Calculated properties

| formula | symmetry | functional | result |
|---|---|---|---|
| LiLaGeO4 | Pbcn | r2SCAN meta-GGA | electron density-of-states effective mass 0.58 m₀; effective density of states for electrons at T = 300 K 1.1e+19 per cm³; energy offset of the second conduction band from the first 0.30 eV; mh 4.5 m₀; hole density-of-states effective mass 4.1 m₀; hole effective density of states (Nv) at 300 K 2.1e+20 per cm³ |
| LaNiRuGa2 | I-4m2 | r2SCAN meta-GGA | bulk modulus 104 GPa |
| GdNa3I2Br4 | C2, no. 5 | r2SCAN+rVV10 | magnetization M 0.70 μ_B/atom |
| Ra2CmSbO6 | Fm-3m, no. 225 | r2SCAN meta-GGA | Cm 6d orbital occupancy per atom 1.4; centre of the filled Cm 6d band with respect to the valence band maximum -3.65 eV; Cm 5f orbital occupancy per atom 7.2; centre of the filled Cm 5f band with respect to the valence band maximum -0.98 eV; occupation n_5s per Sb atom 0.7; band center ε_5s − E_VBM of occupied Sb states -8.20 eV |